DFT results

rSCAN run on BaCl4F2Si (I4/mmm, tetragonal) (remark: doubtful: it includes the strain energy of another functional's geometry) finished: energy relative to the composition-weighted average of BaSiF6 and BaSiCl6 in their Fm-3m forms = -14.21 meV per atom